- VMo12Si23 (P1), (120) surface: DFT-r2SCAN surface formation energy 2.00 J/m2
- monoclinic CuAuGa₂Te₂Se₂(1 1 1̄) (C2): r²SCAN+rVV10 surface formation energy 0.41 J/m2
- cubic NbCu₄Sn(1 1 1) (F4̄3m): DFT-r2SCAN surface formation energy 1.01 J/m2
- triclinic La₁₂Ga₂₀O₄₇S(0 0 1) (P1): DFT-r2SCAN surface formation energy 1.21 J/m2
- cubic Zr₃Ni₃C(1 1 1) (Fd3̄m), spin polarisation off: DFT-r2SCAN surface formation energy 1.92 J/m2
- orthorhombic Mn₅Co₆Al(0 1 0) (Cmmm): DFT-r2SCAN surface formation energy 2.36 J/m2
- tetragonal KTlGeTe₅(1 0 0) (I4/mcm): r²SCAN+rVV10 surface formation energy 0.26 J/m2
- hexagonal Sc₃GeN₂(101̄0) (P6₃/mmc): r²SCAN+rVV10 surface formation energy 1.62 J/m2
- orthorhombic BiTiNbO₆(0 0 1) (Pna2₁): DFT-r2SCAN surface formation energy 0.79 J/m2
- orthorhombic K₂AuSb(1 1 0) (Cmcm): r²SCAN+rVV10 surface formation energy 0.39 J/m2
- Ba2CdSb2 (Cmc21), (001) surface: r²SCAN+rVV10 (remark: may be polar) surface formation energy 0.62 J/m2
- trigonal CaIr₂O₆(101̄1) (P3̄1m): DFT-r2SCAN surface formation energy 1.06 J/m2
- monoclinic Y₄CI₅(2 0 1̄) (C2/m): r²SCAN+rVV10 surface formation energy 0.32 J/m2
- K2NiF4-type Sr₂ZrO₄(0 0 1): DFT-r2SCAN surface formation energy 0.92 J/m2
- tetragonal BaCN₂(0 0 1) (I4/mcm): DFT-r2SCAN surface formation energy 0.68 J/m2
- orthorhombic MnCoGe(1 0 1) (Pnma): DFT-r2SCAN surface formation energy 1.44 J/m2
- rhombohedral NbW₄(0001) (R3̄m): DFT-r2SCAN surface formation energy 3.63 J/m2
- monoclinic Li₂CuF₄(0 2 1) (Pc): DFT-r2SCAN surface formation energy 0.51 J/m2
- HfTaAlC (P63mc), (10-11) surface: DFT-r2SCAN surface formation energy 2.33 J/m2
- tetragonal Ir₅ZnGa₄(1 0 5) (P4/mmm): DFT-r2SCAN surface formation energy 1.61 J/m2
- cubic AgIn₂(1 0 0) (Fm3̄m): DFT-r2SCAN surface formation energy 0.67 J/m2
- orthorhombic MgZn₂O₃(0 1 0) (Imm2): DFT-r2SCAN surface formation energy 1.17 J/m2
- monoclinic Ti₂NiSi₂(2 0 1̄) (C2/m), spin polarisation off: DFT-r2SCAN surface formation energy 1.97 J/m2
- hexagonal Ti₂MnFe₃(112̄2) (P6₃/mmc): DFT-r2SCAN surface formation energy 2.40 J/m2